With LAK on r2SCAN geometries, we obtain for an O atom (bonded to 2 In and 2 Ga; to 2 In and 1 Ga without the defect; 3.41 Å from the defect) at an O vacancy holding one H (charge +1; as H on metal; the missing O was bonded to 2 Ga and 1 Zn; nearest metals Ga at 1.8 Å, Ga at 2.0 Å, Zn at 2.7 Å, Zn at 2.9 Å and Zn at 3.2 Å) in a-InGaZnO$_{4}$ obtained at a quenching rate of 3 K ps⁻¹ (remark: such values missed their lab check; a learned potential made the glass) a quadrupole coupling C_Q of ¹⁷O of -2.26 MHz.